Be4TeSe3 (P-43m, no. 215), temperature: 300, grain: 20 by Boltzmann equation in PET-MAD, on a structure that the potential relaxed and DFT didn't => share of the lattice thermal conductivity that is tunnelling between modes at 300 K by the Boltzmann equation in a learned potential 0.43 %, share of the heat-carrying phonons' scattering that is by four-phonon collisions at 300 K by the Boltzmann equation in a learned potential 7.5 %, free path beyond which half of the heat is carried at 300 K by the Boltzmann equation in a learned potential 148.8 nm, lattice thermal conductivity along a at 300 K by the Boltzmann equation in a learned potential 49.03 W/(m K), lattice thermal conductivity along b at 300 K by the Boltzmann equation in a learned potential 49.03 W/(m K), lattice thermal conductivity along c at 300 K by the Boltzmann equation in a learned potential 49.03 W/(m K)
RuP4 (P41212, no. 92), temperature: 300 by Boltzmann equation in PET-MAD, on a structure that the potential relaxed and DFT didn't => share of the lattice thermal conductivity that is tunnelling between modes at 300 K by the Boltzmann equation in a learned potential 1.78 %, share of the heat-carrying phonons' scattering that is by four-phonon collisions at 300 K by the Boltzmann equation in a learned potential 2.6 %, free path beyond which half of the heat is carried at 300 K by the Boltzmann equation in a learned potential 95.2 nm, lattice thermal conductivity along a at 300 K by the Boltzmann equation in a learned potential 16.41 W/(m K), lattice thermal conductivity along b at 300 K by the Boltzmann equation in a learned potential 16.41 W/(m K), lattice thermal conductivity along c at 300 K by the Boltzmann equation in a learned potential 16.63 W/(m K)
AgCaWReO8 (P2/c, no. 13), temperature: 300 by Boltzmann equation in PET-MAD, on a structure that the potential relaxed and DFT didn't => share of the lattice thermal conductivity that is tunnelling between modes at 300 K by the Boltzmann equation in a learned potential 37.57 %, share of the heat-carrying phonons' scattering that is by four-phonon collisions at 300 K by the Boltzmann equation in a learned potential 10.6 %, free path beyond which half of the heat is carried at 300 K by the Boltzmann equation in a learned potential 2.9 nm, lattice thermal conductivity along a at 300 K by the Boltzmann equation in a learned potential 0.96 W/(m K), lattice thermal conductivity along b at 300 K by the Boltzmann equation in a learned potential 0.75 W/(m K), lattice thermal conductivity along c at 300 K by the Boltzmann equation in a learned potential 1.19 W/(m K)
Zr2Co2SnTe (P-4m2, no. 115), temperature: 300 by Boltzmann equation in PET-MAD, on a structure that the potential relaxed and DFT didn't => share of the lattice thermal conductivity that is tunnelling between modes at 300 K by the Boltzmann equation in a learned potential 1.20 %, share of the heat-carrying phonons' scattering that is by four-phonon collisions at 300 K by the Boltzmann equation in a learned potential 3.8 %, free path beyond which half of the heat is carried at 300 K by the Boltzmann equation in a learned potential 31.4 nm, lattice thermal conductivity along a at 300 K by the Boltzmann equation in a learned potential 15.81 W/(m K), lattice thermal conductivity along b at 300 K by the Boltzmann equation in a learned potential 15.81 W/(m K), lattice thermal conductivity along c at 300 K by the Boltzmann equation in a learned potential 16.08 W/(m K)
CdGa2GeAs4 (I-4, no. 82), temperature: 300 by Boltzmann equation in PET-MAD, on a structure that the potential relaxed and DFT didn't => share of the lattice thermal conductivity that is tunnelling between modes at 300 K by the Boltzmann equation in a learned potential 1.05 %, share of the heat-carrying phonons' scattering that is by four-phonon collisions at 300 K by the Boltzmann equation in a learned potential 9.9 %, free path beyond which half of the heat is carried at 300 K by the Boltzmann equation in a learned potential 195.4 nm, lattice thermal conductivity along a at 300 K by the Boltzmann equation in a learned potential 12.09 W/(m K), lattice thermal conductivity along b at 300 K by the Boltzmann equation in a learned potential 12.09 W/(m K), lattice thermal conductivity along c at 300 K by the Boltzmann equation in a learned potential 10.36 W/(m K)
ZnAl4P4S (Imm2), temperature: 300, grain: 20 by Boltzmann equation in PET-MAD, on a structure that the potential relaxed and DFT didn't => share of the lattice thermal conductivity that is tunnelling between modes at 300 K by the Boltzmann equation in a learned potential 1.00 %, share of the heat-carrying phonons' scattering that is by four-phonon collisions at 300 K by the Boltzmann equation in a learned potential 9.3 %, free path beyond which half of the heat is carried at 300 K by the Boltzmann equation in a learned potential 56.7 nm, lattice thermal conductivity along a at 300 K by the Boltzmann equation in a learned potential 19.18 W/(m K), lattice thermal conductivity along b at 300 K by the Boltzmann equation in a learned potential 20.27 W/(m K), lattice thermal conductivity along c at 300 K by the Boltzmann equation in a learned potential 8.69 W/(m K)
LuWB4 (Pbam), temperature: 300 by Boltzmann equation in PET-OMat, on a structure that the potential relaxed and DFT didn't => share of the lattice thermal conductivity that is tunnelling between modes at 300 K by the Boltzmann equation in a learned potential 0.83 %, share of the heat-carrying phonons' scattering that is by four-phonon collisions at 300 K by the Boltzmann equation in a learned potential 3.2 %, free path beyond which half of the heat is carried at 300 K by the Boltzmann equation in a learned potential 192.4 nm, lattice thermal conductivity along a at 300 K by the Boltzmann equation in a learned potential 29.29 W/(m K), lattice thermal conductivity along b at 300 K by the Boltzmann equation in a learned potential 27.28 W/(m K), lattice thermal conductivity along c at 300 K by the Boltzmann equation in a learned potential 34.86 W/(m K)
MoGeAs (Cm, no. 8), temperature: 300 by Boltzmann equation in PET-MAD, on a structure that the potential relaxed and DFT didn't => share of the lattice thermal conductivity that is tunnelling between modes at 300 K by the Boltzmann equation in a learned potential 0.68 %, share of the heat-carrying phonons' scattering that is by four-phonon collisions at 300 K by the Boltzmann equation in a learned potential 4.5 %, free path beyond which half of the heat is carried at 300 K by the Boltzmann equation in a learned potential 45.0 nm, lattice thermal conductivity along a at 300 K by the Boltzmann equation in a learned potential 11.79 W/(m K), lattice thermal conductivity along b at 300 K by the Boltzmann equation in a learned potential 12.42 W/(m K), lattice thermal conductivity along c at 300 K by the Boltzmann equation in a learned potential 12.54 W/(m K)
Y4O5S2 (Amm2, no. 38), temperature: 300 by Boltzmann equation in PET-MAD, on a structure that the potential relaxed and DFT didn't => share of the lattice thermal conductivity that is tunnelling between modes at 300 K by the Boltzmann equation in a learned potential 4.20 %, share of the heat-carrying phonons' scattering that is by four-phonon collisions at 300 K by the Boltzmann equation in a learned potential 5.1 %, free path beyond which half of the heat is carried at 300 K by the Boltzmann equation in a learned potential 27.5 nm, lattice thermal conductivity along a at 300 K by the Boltzmann equation in a learned potential 7.20 W/(m K), lattice thermal conductivity along b at 300 K by the Boltzmann equation in a learned potential 8.73 W/(m K), lattice thermal conductivity along c at 300 K by the Boltzmann equation in a learned potential 3.68 W/(m K)
ZnPt3O7 (Pmn21, no. 31), temperature: 300 by Boltzmann equation in PET-MAD, on a structure that the potential relaxed and DFT didn't => share of the lattice thermal conductivity that is tunnelling between modes at 300 K by the Boltzmann equation in a learned potential 1.00 %, share of the heat-carrying phonons' scattering that is by four-phonon collisions at 300 K by the Boltzmann equation in a learned potential 8.0 %, free path beyond which half of the heat is carried at 300 K by the Boltzmann equation in a learned potential 66.1 nm, lattice thermal conductivity along a at 300 K by the Boltzmann equation in a learned potential 49.76 W/(m K), lattice thermal conductivity along b at 300 K by the Boltzmann equation in a learned potential 11.20 W/(m K), lattice thermal conductivity along c at 300 K by the Boltzmann equation in a learned potential 10.09 W/(m K)
CaGa2O4 (P4122), temperature: 300 by Boltzmann equation in PET-MAD, on a structure that the potential relaxed and DFT didn't => share of the lattice thermal conductivity that is tunnelling between modes at 300 K by the Boltzmann equation in a learned potential 7.00 %, share of the heat-carrying phonons' scattering that is by four-phonon collisions at 300 K by the Boltzmann equation in a learned potential 3.0 %, free path beyond which half of the heat is carried at 300 K by the Boltzmann equation in a learned potential 61.3 nm, lattice thermal conductivity along a at 300 K by the Boltzmann equation in a learned potential 8.82 W/(m K), lattice thermal conductivity along b at 300 K by the Boltzmann equation in a learned potential 8.82 W/(m K), lattice thermal conductivity along c at 300 K by the Boltzmann equation in a learned potential 11.19 W/(m K)
CdMnSnO4 (P4122, no. 91), temperature: 300, grain: 50 by Boltzmann equation in PET-OMat, on a structure that the potential relaxed and DFT didn't => share of the lattice thermal conductivity that is tunnelling between modes at 300 K by the Boltzmann equation in a learned potential 5.96 %, share of the heat-carrying phonons' scattering that is by four-phonon collisions at 300 K by the Boltzmann equation in a learned potential 4.6 %, free path beyond which half of the heat is carried at 300 K by the Boltzmann equation in a learned potential 128.1 nm, lattice thermal conductivity along a at 300 K by the Boltzmann equation in a learned potential 6.33 W/(m K), lattice thermal conductivity along b at 300 K by the Boltzmann equation in a learned potential 6.33 W/(m K), lattice thermal conductivity along c at 300 K by the Boltzmann equation in a learned potential 8.03 W/(m K)
MgIn4P4Te (R3m, no. 160), temperature: 300 by Boltzmann equation in PET-MAD, on a structure that the potential relaxed and DFT didn't => share of the lattice thermal conductivity that is tunnelling between modes at 300 K by the Boltzmann equation in a learned potential 0.53 %, share of the heat-carrying phonons' scattering that is by four-phonon collisions at 300 K by the Boltzmann equation in a learned potential 16.7 %, free path beyond which half of the heat is carried at 300 K by the Boltzmann equation in a learned potential 224.1 nm, lattice thermal conductivity along a at 300 K by the Boltzmann equation in a learned potential 20.73 W/(m K), lattice thermal conductivity along b at 300 K by the Boltzmann equation in a learned potential 20.73 W/(m K), lattice thermal conductivity along c at 300 K by the Boltzmann equation in a learned potential 12.84 W/(m K)
CoGaO3 (C2/m), temperature: 300 by Boltzmann equation in PET-MAD, on a structure that the potential relaxed and DFT didn't => share of the lattice thermal conductivity that is tunnelling between modes at 300 K by the Boltzmann equation in a learned potential 0.39 %, share of the heat-carrying phonons' scattering that is by four-phonon collisions at 300 K by the Boltzmann equation in a learned potential 4.3 %, free path beyond which half of the heat is carried at 300 K by the Boltzmann equation in a learned potential 109.2 nm, lattice thermal conductivity along a at 300 K by the Boltzmann equation in a learned potential 26.27 W/(m K), lattice thermal conductivity along b at 300 K by the Boltzmann equation in a learned potential 65.76 W/(m K), lattice thermal conductivity along c at 300 K by the Boltzmann equation in a learned potential 31.61 W/(m K)
YAlTeO6 (P312, no. 149), temperature: 300 by Boltzmann equation in PET-MAD, on a structure that the potential relaxed and DFT didn't => share of the lattice thermal conductivity that is tunnelling between modes at 300 K by the Boltzmann equation in a learned potential 1.44 %, share of the heat-carrying phonons' scattering that is by four-phonon collisions at 300 K by the Boltzmann equation in a learned potential 2.8 %, free path beyond which half of the heat is carried at 300 K by the Boltzmann equation in a learned potential 47.0 nm, lattice thermal conductivity along a at 300 K by the Boltzmann equation in a learned potential 13.41 W/(m K), lattice thermal conductivity along b at 300 K by the Boltzmann equation in a learned potential 13.41 W/(m K), lattice thermal conductivity along c at 300 K by the Boltzmann equation in a learned potential 11.16 W/(m K)
Ag2Sn2Ge3P6 (I-42m, no. 121), temperature: 300 by Boltzmann equation in PET-MAD, on a structure that the potential relaxed and DFT didn't => share of the lattice thermal conductivity that is tunnelling between modes at 300 K by the Boltzmann equation in a learned potential 22.13 %, share of the heat-carrying phonons' scattering that is by four-phonon collisions at 300 K by the Boltzmann equation in a learned potential 16.9 %, free path beyond which half of the heat is carried at 300 K by the Boltzmann equation in a learned potential 14.2 nm, lattice thermal conductivity along a at 300 K by the Boltzmann equation in a learned potential 0.84 W/(m K), lattice thermal conductivity along b at 300 K by the Boltzmann equation in a learned potential 0.84 W/(m K), lattice thermal conductivity along c at 300 K by the Boltzmann equation in a learned potential 0.76 W/(m K)